compound & symmetry & system & experiment & functional & remark & result \\
\hline
trigonal AlGa$_{2}$In$_{3}$P$_{6}$ & P3m1, #156 & - & - & PET-OMat-S+D3(BJ) (machine-learned potential) & - & formation energy per atom -0.29 eV/atom \\
cubic ordered AlAs$_{0.25}$P$_{0.75}$ & P-43m, #215 & - & - & DFT-PBEsol & - & a-axis lattice constant 5.519 Å; crystal density 2.724 g/cm³; mean NN distance 2.383 Å \\
TaAsI & P-6m2 & - & - & PET-OMat-S (machine-learned potential) & doubtful: it includes the strain energy of another functional's geometry & formation energy per atom -0.01 eV/atom \\
ilmenite silver bismuthate & - & (0001)-plane biaxial strain: -0.8% & - & PET-OMAD-S (machine-learned potential) & - & elastic strain energy 1.001 meV/atom; mean biaxial stress (tension positive) -1.363 GPa \\
h-BN & P63/mmc & -1.2% biaxial strain in the (0001) plane & unstrained BN (h-BN, P63/mmc): band gap 5.9 eV (approximate) & PBE0@PBE & - & computed band gap E$_{g}$ 5.63 eV \\
monoclinic AgAu$_{3}$Pd$_{2}$ & C2/m, #12 & (001)-plane biaxial strain: +0.5% & - & vdW-DF2 & - & computed band gap E$_{g}$ 0.00 eV \\
monoclinic ordered Sn$_{0.25}$Si$_{0.25}$Ge$_{0.5}$ & Pm, #6 & (100)-plane biaxial strain: +1.5% & - & PW91 & - & D(E) averaged from about 0.4 eV below to about 0.4 eV above E$_{F}$ 0.066 states/eV per atom \\
HfS$_{2}$Se$_{2}$V & - & freestanding sheet & - & RPBE & doubtful & work function 5.31 eV \\
In3P2As & Cm & Cm order with 39% unlike pairs & - & PBEsol+D3 & - & formation energy per atom -0.20 eV/atom \\
Sr2SbCl & P3m1 & - & - & PET-OMat-S (machine-learned potential) & - & polycrystalline shear modulus in the Voigt-Reuss-Hill approximation 7.23 GPa; E$_{VRH}$ 19.62 GPa; C$_{11}$ 38.10 GPa; C$_{12}$ 15.21 GPa; C$_{13}$ 15.08 GPa; C$_{33}$ 37.80 GPa \\
orthorhombic Ba$_{2}$CaO$_{9}$Ti$_{3}$ & Cmmm, #65 & under +2.4% shear between [001] and [100] & - & DFT-PBEsol & - & computed direct band gap 1.877 eV \\
monoclinic AuCl$_{4}$Ga & C2/m, #12 & - & - & PBE+D3(BJ) & - & formation energy per atom -0.73 eV/atom \\
Ge4Si & Imma & -3% biaxial strain in the (010) plane & - & GFN1-xTB (tight binding) & - & elastic strain energy 16.90 meV/atom; mean biaxial stress (tension positive) -3.387 GPa \\
monoclinic ordered Ga$_{0.5}$Al$_{0.5}$P & Cm, #8 & - & - & GFN1-xTB (tight binding) & - & average volume per atom 21.9 Å³/atom \\
rhombohedral ClLi$_{4}$N & R-3m, #166 & biaxially strained by -3% in the (0001) plane, cell otherwise fixed & - & DFT-PBEsol & - & lowest zone-centre optic mode frequency (negative when imaginary) 149.3 cm^-1; mean electronic dielectric constant ε$_{∞}$ 4.161 \\
trigonal ordered Ta$_{0.5}$Nb$_{0.5}$N & P3m1, #156 & - & - & DFT-r2SCAN & - & a-axis lattice constant 3.157 Å; lattice constant c 18.16 Å; crystal density 9.596 g/cm³; mean NN distance 1.972 Å \\